Calculations on a neutral Zn vacancy defect (Vac_Zn) in MgZnO2 (space group P-4m2) (supercell of 32 atoms) with mBJ yield a total spin moment ms of the cell of 2 μB and a largest local spin magnetic moment μ_spin of 0.404 μB.
With DFT (PBE), we obtain for a neutral Sb self-interstitial (Sb_i) in GaAl3Sb2As2 (space group Amm2) (supercell of 32 atoms) (remark: doubtful) a total spin moment ms of the cell of 0.000 μB and a largest local spin magnetic moment μ_spin of 0.000 μB.
With DFT (r2SCAN), we obtain for neutral antisite Hf on the Ti sublattice (Hf_Ti) (site 2 of 2) in HfTi2VO8 (space group Pm) (supercell of 24 atoms) a total spin moment ms of the cell of 2 μB and a largest local spin magnetic moment μ_spin of 0.794 μB.
With PBE+D4, we obtain for neutral antisite In on the As sublattice (In_As) (next to 3 Ga and 1 In) in InGaAs2 (space group P3m1) (supercell of 36 atoms) (remark: doubtful) a total spin moment ms of the cell of 0.221 μB and a largest local spin magnetic moment μ_spin of 0.073 μB.
With DFT (LDA), we obtain for a neutral Ga vacancy defect (Vac_Ga) in alpha-gallia (space group R-3c) (supercell of 40 atoms) a total spin moment ms of the cell of 3 μB and a largest local spin magnetic moment μ_spin of 0.322 μB.
With DFT (PBE), we obtain for Br substituting for Se (site 1 of 3) in WMoSe3Te (space group P3m1) (1 in 12) (remark: doubtful) a total spin moment ms of the cell of 0.125 μB and a largest local spin magnetic moment μ_spin of 0.044 μB.
With DFT (PBE), we obtain for a neutral Fe vacancy defect (Vac_Fe) in LiNbO3-type ScFeO3 (supercell of 40 atoms) a total spin moment ms of the cell of 1.998 μB and a largest local spin magnetic moment μ_spin of 3.678 μB.
With DFT (LDA), we obtain for a neutral Mg vacancy defect (Vac_Mg) in CaMg3O8 (space group R-3) (supercell of 24 atoms) a total spin moment ms of the cell of 2 μB and a largest local spin magnetic moment μ_spin of 0.243 μB.
With DFT (PBEsol), we obtain for an In atom occupying a Zn lattice site (In_Zn) (site 3 of 3) in CdZnSSe (space group P3m1) (substitution level 1/9) (remark: doubtful: the moment doesn't fit the electron count, so bands are partly filled on this k-mesh) a total spin moment ms of the cell of 0.778 μB and a largest local spin magnetic moment μ_spin of 0.194 μB.
With DFT (PBEsol), we obtain for Si substituting for P in Y2PF3 (space group Cmmm) (1 in 4) a total spin moment ms of the cell of 1 μB and a largest local spin magnetic moment μ_spin of 0.203 μB.
Calculations on a neutral Ba vacancy defect (Vac_Ba) in BaAl2B2O7 (space group R32) (supercell of 48 atoms) with DFT (r2SCAN) yield a total spin moment ms of the cell of 2 μB and a largest local spin magnetic moment μ_spin of 0.163 μB.
Calculations on Ge substituting for P (next to 1 Al and 3 In) in In3AlP2As2 (space group R3m) (25% Ge) with DFT (r2SCAN) (remark: doubtful) yield a total spin moment ms of the cell of 0.306 μB and a largest local spin magnetic moment μ_spin of 0.089 μB.
Calculations on a neutral F interstitial in YNbO4 (space group P2/c) (24-atom cell) with DFT (PBEsol) (remark: doubtful: the moment doesn't fit the electron count, so bands are partly filled on this k-mesh) yield a total spin moment ms of the cell of 0.783 μB and a largest local spin magnetic moment μ_spin of 0.126 μB.
Calculations on a Ti atom occupying an In lattice site (Ti_In) (next to 4 Sb) in In2Al2AsSb3 (space group Pmm2) (dopant: Ti, 12.5%) with DFT (PBEsol) yield a total spin moment ms of the cell of 0.997 μB and a largest local spin magnetic moment μ_spin of 0.801 μB.
Calculations on a neutral Hf vacancy defect (Vac_Hf) in SnHfO4 (space group Cmmm) (supercell of 24 atoms) with DFT (PBEsol) yield a total spin moment ms of the cell of 3.924 μB and a largest local spin magnetic moment μ_spin of 0.595 μB.
Calculations on a neutral In vacancy (site 1 of 4) in In4AlSb5 (space group Cm) (30-atom cell) with DFT (PBEsol) (remark: doubtful: the moment doesn't fit the electron count, so bands are partly filled on this k-mesh) yield a total spin moment ms of the cell of 0.897 μB and a largest local spin magnetic moment μ_spin of 0.051 μB.